compound	symmetry	system	theory	remark	result	measured
Ni₃Sn(100)	Pmmn	6.4-Å-thick slab	r²SCAN	doubtful	electronic density of states near the Fermi level (within about 0.2 eV) 1.154 states/eV per atom	-
AlCo₃Fe₂(110)	P4/mmm	8.1-Å-thick slab	GGA-PBE	-	E_surf 2.2 J/m^2	-
ordered Sn₀.₅Si₀.₅O₂(100)	P4̄2₁m	11.3-Å-thick slab	PBE+D3	-	CBM depth below vacuum 5.7 eV	-
AlInPSb(112̄0)	R3m	8.5-Å-thick slab	revPBE	-	IP 4.8 eV	-
NbO₄Y(100)	P2₁	5.1-Å-thick slab	SevenNet-0 (machine-learned potential)	-	E_surf 0.8 J/m^2	-
As2Se3	C2/m	sheet, 4 layers	PBE+D4	-	computed band gap E_g 0.6 eV	bulk As2Se3 (amorphous): optical gap 1.76 eV (Tauc plot)
CHf₂N	P4/mmm	-	optB86b-vdW	-	volume 12 Å³/atom	-
Sr4HfTiZr2O12	P4/m	-	r²SCAN	-	average electron effective mass 0.81 m_e	-